Computed values

[rev-vdW-DF2//r2SCAN+rVV10] amorphous SiO2 with 1.4 free OH per nm², reaction Si* + 2 BF3(g) → [2 B in Si's place, with 2 F adsorbed]* + SiF4(g) at a top Si atom (originally bonded to 4 O), 1.45 nm² cell (remark: not checked against measurements; a state may be metastable; one patch of a glass that a learned potential made; the site is in a strained three-membered ring; the surface is metastable, as it has a lower form): reaction energy of the conversion = -2.26 eV